Crystal	Case	Functional	Remark	Local s spin magnetization inside the PAW sphere [electrons]	Spin-up minus spin-down p occupancy of the atom's PAW sphere [electrons]	Atomic d spin population ρ_d within the PAW radius [electrons]
amorphous form of InGaZnO4	Zn atom (neighbours O at 1.95, 1.99, 1.99 and 2.22 Å; nearest metal Ga at 3.03 Å; 2.03 Å from the defect) at an O vacancy (charge +1; the missing O was bonded to 1 In, 1 Ga and 2 Zn; nearest metals Ga at 1.9 Å, Zn at 2.0 Å, In at 2.5 Å, Zn at 2.6 Å and Zn at 3.3 Å)	DFT-r2SCAN	a learned potential made the glass; it may ionize in a larger cell; this form is never the stable one in HSE06	0.015	0.014	0.008